tistarite (titanium(III) oxide) by WC (remark: doubtful) -> density of states within about 0.2 eV of the Fermi energy 0.409 states/eV per atom
SnGeSi in Imm2, +1.6% biaxial strain in the (100) plane by r²SCAN -> density of states within about 0.2 eV of the Fermi energy 0.069 states/eV per atom, E_strained − E_unstrained 5.603 meV atom⁻¹, mean in-plane stress σ∥ (positive = tensile) 2.193 GPa
ReMoO6, free-standing 2D crystal by PBEsol -> density of states within about 0.2 eV of the Fermi energy 0.181 states/eV per atom
Ca2RuNbO6 in P4/mmm, at a pressure of 1.5 GPa by r²SCAN -> density of states within about 0.2 eV of the Fermi energy 0.138 states/eV per atom, spin polarisation in the vicinity of the Fermi level -95.10 %, largest single-site spin moment (m_max) 0.615 μ_B